Compound & Symmetry & Method & Cell length a [Å] & b [Å] & Lattice constant c [Å] & Cell angle beta (conventional cell) [deg] \\
\hline
Mg$_{3}$MnGe$_{2}$O$_{8}$ & P2$_{1}$/c, No. 14 & PBE+U & 5.021 & 10.50 & 7.930 & 129.0 \\